At the MACE-MPA-0 (machine-learned potential) level, tetragonal ZrCo2Sb2 (space group I4/mmm) (remark: doubtful: it relaxed to a cell whose proportions differ from the given one's by over 8%) shows a lowest optical phonon frequency at Γ (imaginary shown as negative) of 82.68 1/cm.
According to DFT-PBEsol, trigonal LuZrSbO6 (space group P312) has a compression modulus of 155 GPa.
At the DFT-r2SCAN level, tetragonal VPd2Ag (space group P4/mmm) (remark: without LO-TO splitting) shows a highest Γ-point phonon frequency of 276 1/cm.
At the DFT-HSE06 level, monoclinic MgAgAl4 (space group C2/m) shows a volume per atom of 17 Å³/atom.